Computed values

Calculations on ordered Si₀.₂₅Ge₀.₇₅N (Pm) with r²SCAN yield a D_calc of 4.491 g/cm3, a mean nearest-neighbour distance of 1.799 Å, a unit cell dimension a of 4.874 Å, a lattice constant b of 3.013 Å, a c of 7.605 Å and a conventional unit cell angle β of 90.40 °.

With r²SCAN, we obtain for intermetallic Ba₂MgAu (P4/mmm) a D_calc of 5.640 g/cm3, a mean nearest-neighbour distance of 3.538 Å, a unit cell dimension a of 4.049 Å, a c of 8.906 Å and an average of the 12 shortest interatomic distances from the Mg site of 3.903 Å.

Calculations on Mo₂GeN (P6₃/mmc) with r²SCAN yield a D_calc of 9.089 g/cm3, a mean nearest-neighbour distance of 2.290 Å, a unit cell dimension a of 2.933 Å, a c of 13.66 Å and an average of the 3 shortest interatomic distances from the Mo site of 2.161 Å.

Calculations on Ba₄CuPdO₆ (barium copper palladium oxide) (C2/m) with r²SCAN yield a D_calc of 6.543 g/cm3, a mean nearest-neighbour distance of 2.218 Å, a unit cell dimension a of 5.599 Å, a lattice constant b of 13.22 Å, a c of 5.602 Å and a conventional unit cell angle β of 93.80 °.

With r²SCAN, we obtain for ZnNiP (zinc nickel phosphide) (I4/mmm) a D_calc of 6.599 g/cm3, a mean nearest-neighbour distance of 2.350 Å, a unit cell dimension a of 3.813 Å, a c of 10.73 Å and an average of the 9 shortest interatomic distances from the Zn site of 2.585 Å.

With r²SCAN, we obtain for Tl₂HSCl (P4mm) a D_calc of 6.348 g/cm3, a mean nearest-neighbour distance of 2.418 Å, a unit cell dimension a of 5.693 Å, a c of 3.851 Å and an average of the 18 shortest interatomic distances from the Cl site of 3.787 Å.

Calculations on RbNaMgSe₂ (rubidium sodium magnesium selenide) (I4̄m2) with r²SCAN yield a D_calc of 3.329 g/cm3, a mean nearest-neighbour distance of 2.919 Å, a unit cell dimension a of 4.490 Å, a c of 14.38 Å and an average of the 4 shortest interatomic distances from the Mg site of 2.697 Å.

Calculations on ordered Ge₀.₃Si₀.₇ (Imm2) with r²SCAN yield a D_calc of 3.299 g/cm3, a mean nearest-neighbour distance of 2.376 Å, a unit cell dimension a of 3.893 Å, a lattice constant b of 3.895 Å, a c of 27.52 Å and an average of the 4 shortest interatomic distances from the Ge site of 2.406 Å.

Calculations on Mo₄CoSi (molybdenum cobalt silicide) (I422) with r²SCAN yield a D_calc of 9.223 g/cm3, a mean nearest-neighbour distance of 2.498 Å, a unit cell dimension a of 5.937 Å, a c of 4.809 Å and an average of the 15 shortest interatomic distances from the Mo site of 2.892 Å.

With r²SCAN, we obtain for YAgS₂ (yttrium silver sulfide) (P2₁2₁2₁) a D_calc of 4.872 g/cm3, a mean nearest-neighbour distance of 2.642 Å, a unit cell dimension a of 4.082 Å, a lattice constant b of 6.596 Å, a c of 13.21 Å and an average of the 5 shortest interatomic distances from the S site of 2.701 Å.

With r²SCAN, we obtain for Hf₂TaIrO₈ (hafnium tantalum iridium oxide) (Cmm2) a D_calc of 9.945 g/cm3, a mean nearest-neighbour distance of 2.015 Å, a unit cell dimension a of 6.746 Å, a lattice constant b of 6.764 Å, a c of 6.281 Å and an average of the 6 shortest interatomic distances from the Ta site of 1.993 Å.

Calculations on Cs2MgC2O6 (R-3m) with HSE yield a D_calc of 3.671 g/cm3, a mean nearest-neighbour distance of 1.665 Å, a unit cell dimension a of 5.226 Å, a c of 23.53 Å and an average of the 16 shortest interatomic distances from the Cs site of 3.448 Å.

With GGA-PBEsol, we obtain for EuIr3B2 (P6/mmm) a D_calc of 15.61 g/cm3, a mean nearest-neighbour distance of 2.305 Å, a unit cell dimension a of 5.618 Å, a c of 2.920 Å and an average of the 20 shortest interatomic distances from the Eu site of 3.164 Å.

Calculations on intermetallic Li₈Al (I4/mmm) with r²SCAN yield a D_calc of 0.801 g/cm3, a mean nearest-neighbour distance of 2.913 Å, a unit cell dimension a of 9.055 Å, a c of 4.170 Å and an average of the 12 shortest interatomic distances from the Li site of 3.005 Å.

As measured, NaGaO2 (β-NaFeO2 type, Pna21) has a density of 3.91 g/cm³. Calculations on NaGaO₂ (sodium gallium oxide) (I4̄2d) with HSE yield a D_calc of 3.962 g/cm3, a mean nearest-neighbour distance of 1.971 Å, a unit cell dimension a of 5.138 Å, a c of 7.919 Å and an average of the 4 shortest interatomic distances from the Na site of 2.336 Å.

Calculations on VInAsF₆ (P3) with r²SCAN yield a D_calc of 3.274 g/cm3 and a unit cell dimension a of 5.674 Å.

With r²SCAN, we obtain for intermetallic Sc₄Zr₂Pd₅Pt (C2/m) a D_calc of 8.037 g/cm3, a mean nearest-neighbour distance of 2.740 Å, a unit cell dimension a of 5.556 Å, a lattice constant b of 15.06 Å, a c of 5.556 Å and a conventional unit cell angle β of 104.4 °.

Calculations on Mg₅HgO₆ (magnesium mercury oxide) (P6̄m2) with HSE yield a D_calc of 4.677 g/cm3, a mean nearest-neighbour distance of 2.060 Å, a unit cell dimension a of 3.584 Å, a c of 13.34 Å and an average of the 5 shortest interatomic distances from the Hg site of 2.267 Å.